{"formula": "tungsten (W)", "sg": "No. 229", "case": "Be replacing W at the peak of the γ-surface path for a 1/2[1-11] displacement on (110)", "xc": "RPBE on r2SCAN geometries", "remark": "not checked against measurements; the reference site may not be converged", "segregation energy (on the site nearest the fault plane, negative if bound) [eV]": -0.645}
{"formula": "TiN", "sg": "Fm-3m", "case": "F on N's site at the coherent twin boundary through the cations on (111)", "xc": "RPBE on r2SCAN geometries", "remark": "not checked against measurements; the reference site may not be converged", "segregation energy (on the site nearest the fault plane, negative if bound) [eV]": 0.002}